First-principles data

When the reactant complex of the gas-phase oxidative addition PtCl2(CO)2 + N2H4 → Pt(NH2)2Cl2(CO)2 (singlet) is calculated with ωB97M-V//ωB97X-D3(BJ) (remark: not checked against measurements), the H(298 K) − ΣH(free reactants, 298 K) is -28.3 kJ mol⁻¹.
When the product complex of the gas-phase ligand exchange Ga(C2H5)3 + AlCl3 → Ga(C2H5)2Cl + Al(C2H5)Cl2 (singlet) is calculated with ωB97M-V//ωB97X-D3(BJ) (remark: not checked against measurements), the H(298 K) − ΣH(free reactants, 298 K) is -147.6 kJ mol⁻¹.